DFT results

According to LDA, tetragonal (P42/nmc) HfO₂:Gd with Gd at a cation-site fraction of 12.5% and compensating V_O at an O-site fraction of 3.12% (stress-free, one quasi-random Hf28Gd4O62 cell) (remark: the same calculation in r2SCAN+rVV10 missed its lab check; the tetragonal cell is distorted, and is tetragonal only on average; the cell is held, and may deform if free) has a direction-averaged clamped-strain static permittivity of 32.7, a smallest principal value of εr^S (static) of 29.3, an intermediate principal component of the static permittivity tensor (clamped) of 30.9 and a highest principal static relative permittivity at constant strain of 38.0. At the PBEsol ΔSCF on r2SCAN geometries level, an O atom (bonded to 3 Hf at 2.04 to 2.12 Å; 2.8 Å from the defect's centre; 4.5 Å into the monoclinic HfO2(010) from the electrode's outer plane) at Cl on O's site (2.1 Å into the monoclinic HfO2(010) from the electrode's outer plane) in a stack of W(110)/m-HfO₂(010)/W(110) stack with 5.6 extra O atoms per nm² (remark: atoms' shifts narrowly missed their lab check; one small model of the interface; includes a wider rearrangement of the stack; atoms move off their sites) shows an O 1s core-level shift relative to the same atom in the defect-free structure of -0.70 eV, an initial-state contribution to the O 1s core-level shift relative to the same atom without the defect of -0.63 eV and an O 1s chemical shift due to final-state effects, relative to the same atom in the defect-free system of -0.07 eV. At the optB88-vdW//r2SCAN+rVV10 level, the reaction RuO4 → RuO3* + O* at a full inhibitor layer of butylphosphonic acid (bound by BuPO3H2 → PC4H10O3* + ½ H2; 5.6 per nm²), less one molecule per cell, on bare (100) face of TiN (1.78 nm² cell) (remark: not checked against measurements; a surface atom is drawn up, over an unknown barrier; its electronic state is in doubt) shows an energy change of reaction from isolated reactants to adsorbed products of -3.29 eV. At the HSE06 on r2SCAN geometries level, an O atom (bonded to 1 Ga and 3 Zn; 3.30 Å from the defect) at interstitial H (charge +1; as a hydroxyl; nearest metals Zn at 2.4 Å, Ga at 2.5 Å, Zn at 2.6 Å, Zn at 2.8 Å and Zn at 2.9 Å) in amorphous indium gallium zinc oxide with an atomic ratio of In:Ga:Zn = 1:3:6 (remark: such values missed their lab check; a learned potential made the glass) shows an oxygen-17 quadrupolar coupling C_Q of 2.72 MHz.